Calculated properties

SiHCl3 adsorbed on Ni/Si-terminated NiSi(111) precovered with 1.3 iPr-amd per nm², 1.54 nm² cell, iPr-amd: N,N'-diisopropylacetamidinate / RPBE//rev-vdW-DF2 (remark: the same calculation in rev-vdW-DF2 missed its lab check on clean surfaces) / adsorption energy, with more negative values meaning stronger binding 0.47 eV
MoO2Cl2 adsorbed on fluorinated rutile GeO2(110), with 5.6 terminal F and 5.6 bridging F per nm², coverage 0.93 per nm², intact / RPBE-D3//r2SCAN+rVV10 (remark: not checked against measurements; depends on the slab's thickness; at best metastable, as a reacted form is lower in r2SCAN+rVV10) / E$_{ad}$ (negative values indicate attraction to the surface) -0.39 eV
GaN(0001) with OH on three of every four top Ga atoms and H$_{2}$O on the fourth, with adsorbed Si$_{2}$Cl$_{6}$, coverage 0.95 per nm², intact / HSE06-D3//r2SCAN+rVV10 (remark: not checked against measurements; partly dissociated, with a bond stretched by over 18%; the slab has an unscreened polarization field; the surface is metastable, as it has a lower form; at best metastable, as a reacted form is lower in r2SCAN+rVV10; a bond of the surface opens) / E$_{ad}$ (negative values indicate attraction to the surface) -1.15 eV
BCl$_{3}$ on a 2×2 GaAs(100) surface terminated in As dimers, one H per dimer, coverage 0.78 per nm², intact / r2SCAN+rVV10 (remark: not checked against measurements) / E$_{ad}$ (negative values indicate attraction to the surface) -0.73 eV
CH4 adsorbed on Al/Rh-terminated RhAl(110) precovered with 7.9 CH3 per nm², 1.01 nm² cell / RPBE//rev-vdW-DF2 (remark: the same calculation in rev-vdW-DF2 missed its lab check on clean surfaces) / adsorption energy, with more negative values meaning stronger binding 0.05 eV / adsorption energy difference from the bare surface (positive if weaker) -0.02 eV
N$_{2}$H$_{4}$(ads) on CO-precovered Mo(110) with a CO areal density of 7.1 × 10^14 cm⁻², 1.12 nm² cell / optB88-vdW//rev-vdW-DF2 (remark: the same calculation in rev-vdW-DF2 missed its lab check on clean surfaces) / adsorption energy, with more negative values meaning stronger binding -2.34 eV / adsorption energy difference from the bare surface (positive if weaker) -0.63 eV
trisilylamine adsorbed on α-cristobalite SiO2(101) with 4.9 F per nm², coverage 0.61 per nm², intact / ωB97M-V//r2SCAN+rVV10 (remark: not checked against measurements) / E$_{ad}$ (negative values indicate attraction to the surface) -0.45 eV
O$_{3}$ adsorbed on the (211) face of iridium with an existing adlayer of 1.6 acac/nm², 1.82 nm² cell, acac: acetylacetonate / optB88-vdW//rev-vdW-DF2 (remark: the same calculation in rev-vdW-DF2 missed its lab check on clean surfaces; includes a transfer of charge that depends on the cell, and is probably overstated; an adsorbed state may be short-lived; only a state on top of the layer, and a chemisorbed one may have been missed; it may split as it lands; the layer has a lower arrangement that the search missed; the search may have missed a lower arrangement of the layer) / adsorption energy, with more negative values meaning stronger binding -0.92 eV
SiCl$_{4}$ adsorbate on RhSi(011) in the MnP structure type (axis setting b < a < c), Si-terminated and precovered with 12.6 Si atoms per nm², 1.58 nm² cell / RPBE//rev-vdW-DF2 (remark: the same calculation in rev-vdW-DF2 missed its lab check on clean surfaces; the search may have missed a lower arrangement of the layer) / adsorption energy, with more negative values meaning stronger binding 0.26 eV / adsorption energy difference from the bare surface (positive if weaker) -0.02 eV
adsorbed Ni(CH$_{2}$CHCH$_{2}$)$_{2}$ on the Ni-terminated δ-phase Ni$_{2}$Si(100) slab (lattice parameters b < a < c) with a preadsorbed Si coverage of 13.4 nm⁻², 1.05 nm² cell / r2SCAN+rVV10//rev-vdW-DF2 (remark: the same calculation in rev-vdW-DF2 missed its lab check on clean surfaces; the surface itself rearranges) / adsorption energy, with more negative values meaning stronger binding -3.51 eV
Cu(hfac)(vtms) adsorbed on Al/Cu-terminated θ-CuAl2(101), hfac: hexafluoroacetylacetonate, vtms: vinyltrimethylsilane, SiC5H12 / rev-vdW-DF2 (remark: this method missed its lab check; some starts fell apart, so it may be short-lived) / adsorption energy, with more negative values meaning stronger binding -2.15 eV / formation energy relative to Cu(s), CH$_{4}$(g), SiH$_{4}$(g), H$_{2}$O(g), HF(g) and H$_{2}$(g) 10.77 eV
SiMe4 adsorbed on bare β-Si3N4(0001), coverage 0.67 per nm², intact / RPBE-D3//r2SCAN+rVV10 (remark: not checked against measurements; the surface is metastable, as it has a lower form; at best metastable, as a reacted form is lower in r2SCAN+rVV10) / E$_{ad}$ (negative values indicate attraction to the surface) -0.99 eV